First-principles data

hydroxylated anatase-phase TiO₂(001) at a terminal OH density of 4.7 nm⁻², etch step *Ti + *OH + HF(g) + NH3(g) → *Ti-F + H2O(g) + NH3(g) (HF turning OH into H2O, with NH3 as the proton's relay), cell area 1.28 nm² by rev-vdW-DF2//r2SCAN+rVV10 (remark: not checked against measurements; a barrierless path may exist; a higher saddle may lie on the way; the product is barely a minimum; the saddle covers only a later part of the step; the saddle covers only part of the step) -> backward barrier from the adsorbed product state 0.01 eV